Compound  Symmetry  Case  Functional  Remark  Result
Si  No. 227  Se_Si at the perfect screw dislocation, Burgers vector 1/2⟨110⟩, line along ⟨110⟩, core structure: glide set, reconstructed with a double period, one defect per 15.4 Å of line  r²SCAN  -  distance from Se to its nearest atom (in the bulk, charge +1) 2.54 Å; Löwdin charge of Se (in the bulk, charge +1) 0.04 e; Hirshfeld moment of Se (in the bulk, charge +1) 0.05 μB
amorphous In-Ga-Zn oxide (In:Ga:Zn = 3:1:1)  -  In atom (with a share of the trapped electrons; neighbours O at 2.14, 2.14 and 2.17 Å; nearest metal Ga at 2.65 Å; 1.52 Å from the defect) at an O vacancy (charge 0; the missing O was bonded to 1 In and 2 Ga; nearest metals In at 1.5 Å, Ga at 1.6 Å, Ga at 2.4 Å, Zn at 2.7 Å and In at 3.4 Å)  r²SCAN  a learned potential made the glass  gain of s electrons in the atom's sphere (relative to the same atom without the defect) 0.16
a-ZrSiO4  -  one Kr atom, at one cell's bottleneck, in a ring of 2 Zr, 4 Si and 6 O atoms, centred 1.66 Å from the nearest atom of the undisturbed glass, closest contact Kr to O 2.57 Å  r2SCAN on r2SCAN+rVV10 geometries  not checked against measurements; a learned potential made the glass; bonds of the glass change  barrier to permeation (highest point of the easiest path through the glass, relative to the free gas) 4.70 eV; barrier to diffusion (highest point of the easiest path through the glass, relative to the lowest site) 3.50 eV
intermediate formed during Si–O scission of the SiO2 model cluster Si(OH)2F-OSiH3 by aqueous H3PO4  -  4 further explicit waters, etchant at 1 mol/L, associative path; at this point: adduct  B3LYP-D4/C-PCM  -  Si-O distance (bond to the leaving group) 1.650 Å
a single Cu adatom on monolayer WS2 under 1.5% of biaxial tension  -  -  transition-state theory on HSE06//r2SCAN+rVV10 with r2SCAN+rVV10's prefactor  the same calculation in r2SCAN+rVV10 missed its lab check on barriers  rate per path of hopping in the easiest direction (25 °C) 2.5e+10 s⁻¹; rate per path of hopping in the easiest direction (100 °C) 7.1e+10 s⁻¹
gas-phase ligand exchange Ru(CH2CHCH2)2(cod) + SiH3N(CH3)2 → Ru(CH2CHCH2)(N(CH3)2)(cod) + SiH3CH2CHCH2  -  cod: 1,5-cyclooctadiene  r2SCAN-D4//ωB97X-D3(BJ)  not checked against measurements  reaction enthalpy at 298 K 137.0 kJ/mol
bare anatase-phase TiO2 (101) substrate  -  C atom (bonded to 3 H and S) of intact adsorbed MeSH, coverage 0.86 per nm²  r2SCAN on r2SCAN+rVV10 geometries  -  Bader charge of C (ground state) -0.13 e; Bader charge of C (with the core hole, counting its charge) -1.14 e; adsorbate's gain of Bader electrons with the core hole (which overstates the charge transfer) 0.13
BAs  No. 216  in compression along [110], other stresses relaxed  GGA-PBEsol  -  true compressive stress (at 12% compressive strain) 50.3 GPa; true compressive stress (at 14% compressive strain) 59.2 GPa; true compressive stress (at 16% compressive strain) 67.3 GPa; true compressive stress (at 18% compressive strain) 68.9 GPa; true compressive stress (at 20% compressive strain) 67.7 GPa; true compressive stress (at 22% compressive strain) 47.2 GPa
N diffusion along the coincidence interface of Mo(110) with bcc Ta(110)  -  matched at 9:8 surface cells, rotated by 19.5°, Ta strained by 1.1% and 1.1%  RPBE  the same calculation in r2SCAN missed its lab check; an idealized interface; metastable, as the host can rebuild around the defect; the defect probably lies lower away from the interface; an atom of the conductor has entered the other material  activation energy including any defect formation (along [-111]) 1.33 eV; activation energy including any defect formation (along [1-12]) 1.36 eV; activation energy in the easiest direction minus the bulk's 0.64 eV; activation energy in the easiest direction minus the bulk's, plus the segregation energy -1.27 eV
dissociation step CO(a) → C(a) + O(a) on Mo(110) with a pre-existing adlayer of 8.9 Cl atoms per nm²  -  1.12 nm² cell  harmonic transition-state theory on optB88-vdW//rev-vdW-DF2  the same calculation in rev-vdW-DF2 missed its lab check on clean surfaces' barriers; the barrier may be too high, as the path starts above the reactants' lowest state; any barrier to entering the layer is left out  log10 of the reaction probability per collision from the gas (300 °C, if the layer doesn't block it) -8.2
amorphous Ga-Zn mixed oxide with a molar Ga-to-Zn ratio of 5:1  -  O atom (bonded to 2 Ga and 1 Zn at 1.82 to 2.05 Å), defect-free, quenched sample 8  r2SCAN with semicore states  such values missed their lab check; a learned potential made the glass; the sign means little, as η is near 1  quadrupole coupling C_Q of ¹⁷O -4.90 MHz
amorphous Ga-Zn mixed oxide with a molar Ga-to-Zn ratio of 1:1  -  O atom (bonded to 1 Ga and 2 Zn; 3.42 Å from the defect) at interstitial H (charge +1; as a hydroxyl; nearest metals Ga at 2.4 Å, Zn at 2.4 Å, Ga at 3.0 Å, Zn at 3.1 Å and Zn at 3.5 Å)  HSE06 on r2SCAN geometries  such values missed their lab check; a learned potential made the glass; the sign means little, as η is near 1  quadrupole coupling C_Q of ¹⁷O 4.50 MHz
product complex of the gas-phase ligand exchange ReCl5 + SiH3N(CH3)2 → Re(N(CH3)2)Cl4 + SiH3Cl  -  triplet  r2SCAN-D4//ωB97X-D3(BJ)  not checked against measurements; strong spin-orbit coupling is left out  enthalpy at 298 K relative to the separated reactants -115.2 kJ/mol
neutral pyridine loss from gaseous Pt(CO)3(py) upon electron attachment to give Pt(CO)3⁻  -  py: pyridine  r2SCAN-D4//ωB97X-D3(BJ)  not checked against measurements  thermochemical threshold energy at 0 K -1.19 eV
O_i in a-In-Zn-O (In:Zn = 1:5)  -  at a site where it rests at charge 0 as a peroxide ion, with O bonded to In at 2.16 Å, In at 2.21 Å, and O bonded to Zn at 1.97 Å, Zn at 2.00 Å, Fermi level at the conduction band minimum, against ½O2  HISS  a learned potential made the glass; not checked against measurements, and a related check on crystals missed; a single hole may be bound too weakly; one site in one model; includes a lasting rearrangement of the glass; a lower form of another sort isn't counted  formation energy (charge -1) -0.61 eV
O vacancy with extra NH, near the a-HfO2/a-InGaZn4O7 interface  -  0.2 Å into the amorphous HfO2 from interface 1  HISS  one site in one model; shallow levels aren't counted; the passivant doesn't stay bonded at the defect; the defect moves or rebonds away from this site; a nearby site is lower; a lower state of another sort isn't counted; includes a wider rearrangement of the stack; a more oxidized form may be more stable; its depth differs with its charge  stable charge with the Fermi level at the VBM of amorphous InGaZn4O7 6 e